Computed values

When the V_C[0] defect (site 1 of 2) in Ta6CoC3S6 [C2/m, no. 12] (supercell size: 32 atoms) is calculated with HSE12, the total spin magnetic moment of the cell is 3.821 μB and the maximum spin magnetic moment on a single atom is 2.494 μB.

We ran DFT-HSE06 on Sc3NO3(010) surface [P2_1/m, no. 11] (slab thickness = 6.3 Å) and found that its ionization energy is 5.68 eV.

We ran DFT-HSE06 on Sr2ZnPAs(110) surface [Cmc2_1, no. 36] (slab thickness = 16.3 Å) and found that its calculated minimum direct band gap is 1.282 eV.

We ran DFT (LDA) on PtAg3 [I4/mmm, no. 139] (remark: doubtful: it includes the strain energy of another functional's geometry) and found that its formation energy from the elements is 0.04 eV per atom.

When the P_Se defect (3-fold site) in a sheet of PtTa2S2Se4 (dopant: P, 25%) is calculated with DFT-PBEsol (remark: doubtful), the work function Φ is 5.44 eV.

When a neutral Br vacancy (site 1 of 2) in Rb2WClBr5 [I4mm] (36-atom cell, from the pure elements) is calculated with r²SCAN+SOC (remark: doubtful: a missing or small moment may come from starting with too little spin, or none), the ΔEf is 2.63 eV.

When the (100) surface of BeHgS2 [Pna21] (16.0 Å film) is calculated with DFT-HSE06, the calculated minimum direct band gap is 2.699 eV.

We ran DFT-HSE06 on TlCoF6 [R-3, no. 148] and found that its maximum spin magnetic moment on a single atom is 3.321 μB.

We ran DFT-PBEsol on a neutral Ga-on-P antisite in CuPt-ordered Ga2PAs [R3m] (28-atom cell, from the pure elements) and found that its ΔEf is 2.33 eV.

We ran DFT-PBEsol on Nb4AlB [P4/mcc, no. 124] and found that its formation energy from the elements is -0.37 eV per atom.

We ran HSE03 on the Ag_Au defect (12-fold site) in Sr2Pd5Au5 [Pmmm, no. 47] (substitution level 1/10) and found that its average DOS within approximately ±0.4 eV of the Fermi level is 0.281 states/eV per atom.

We ran DFT-r2SCAN on the Pd_Ni defect in CuAu-type NiPt (substitution level 1/16) and found that its average DOS within approximately ±0.4 eV of the Fermi level is 1.040 states/eV per atom, its spin polarization near EF is -56.98 %, its total spin magnetic moment of the cell is 20.19 μB and its maximum spin magnetic moment on a single atom is 0.992 μB.